Simulation summary

Crystal; System; Method; Calculated band gap [eV]
D022 VNi3; -; DFT-r2SCAN; 0.00
β-molybdenum disilicide; (11-20) face, 3.8-Å-thick slab; DFT-PBEsol; 0.00